Within harmonic transition-state theory on optB88-vdW//rev-vdW-DF2, the surface reaction RuCl2* + H* → RuCl* + HCl* on the Ru/Si-terminated (110) surface of CsCl-type RuSi (remark: the same calculation in rev-vdW-DF2 missed its lab check on barriers) is found to have a log10 of the forward rate constant in s⁻¹ (200 °C, per site at unit coverages) of -2.4, a log10 of the forward rate constant in s⁻¹ (300 °C, per site at unit coverages) of 0.3, a log10 of the forward rate constant in s⁻¹ (400 °C, per site at unit coverages) of 2.3 and a log10 of the backward rate constant in s⁻¹ (300 °C, per site at unit coverages) of 9.9.

Within ωB97M-V//ωB97X-D3(BJ), the gas-phase dissociative electron attachment e⁻ + GeMe3(O2CH) → GeMe2(O2CH) + CH3⁻ (remark: not checked against measurements) is found to have a thermochemical threshold energy at 0 K of 3.43 eV.

Within r2SCAN+rVV10, Cu4/H-Si(111), with one H on every top Si atom (minimum-energy configuration found, non-reacted with the surface) (remark: this method missed its lab check; an atom lies within the surface; includes the cost of raising sunken adatoms to the surface; rests on an intact structure that is metastable against reacting with the surface) is found to have a binding energy per atom against isolated adatoms (positive if bound) of 0.36 eV and an energy to detach one atom as an isolated adatom of 1.04 eV.

Within r2SCAN+rVV10, polar orthorhombic (Pca21) HfO2 with La on 6.25% of the cation sites and compensating vacancies on 1.56% of the O sites ((111) film at +2% biaxial strain, one quasi-random Hf30La2O63 cell, single domain, axis 1 the long one and 3 along the polarization as counted from fluorite) (remark: not checked against measurements) is found to have a piezoelectric constant e33 of -1.56 C/m², a piezoelectric constant e31 of -2.95 C/m², a piezoelectric constant e32 of -2.03 C/m², a piezoelectric constant e15 of -0.50 C/m² and a piezoelectric constant e24 of 0.58 C/m².

Within ωB97M-V/SMD//B3LYP-D4 with 12 explicit outer waters and a learned potential's vibrations, the aqueous conversion of [BiCl4(H2O)2]⁻ (octahedral, singlet) to [BiCl4(H2O)3]⁻ (pentagonal bipyramidal, singlet) (atom balance closed with H2O(liq)) (remark: not checked against measurements; unsure by about 10 kJ/mol) is found to have a standard Gibbs energy change at 25 °C of 21.0 kJ/mol.

gaseous ZnMeCl (name: chloro(methyl)zinc) was studied in PBE0-D3(BJ)//ωB97X-D3(BJ), where its vertical ionization energy equals 10.78 eV.

Within HISS + one-dimensional multiphonon theory with HSE06 coupling, a vacancy of N in wurtzite GaN [P63mc] (net spin 1 μB at charge +2 and 0 μB at charge +1) (remark: one charge is never the lowest (negative U); depends on where the coupling is taken; such values missed their lab check badly, and real capture can be far faster) is found to have a direct multiphonon capture cross-section at 300 K (hole capture at charge +1) of 5.3e-19 cm².

Within r2SCAN meta-GGA, an O atom (of a hydroxyl; neighbours Ga at 1.89 Å (which has 4 O), Zn at 1.97 Å (4 O); H at 0.966 Å; 0.97 Å from the defect) at an O vacancy holding two H (charge +2; as one H on metal and a hydroxyl; the missing O was bonded to 2 Ga and 1 Zn; nearest metals Ga at 1.7 Å, Ga at 1.9 Å, In at 4.0 Å, Ga at 4.0 Å and Zn at 4.2 Å) in reduced-density amorphous InGaZnO4 (ρ = 5.24 g cm⁻³) (remark: not checked against measurements; a learned potential made the glass; without the cell's charged background, about 0.2 eV higher per unit of positive charge; with the core hole its sign may differ) is found to have an initial-state O 1s binding-energy shift (relative to its element's mean in the defect-free film) of 1.24 eV and an initial-state O 1s binding-energy shift (relative to the same atom without the defect) of 1.39 eV.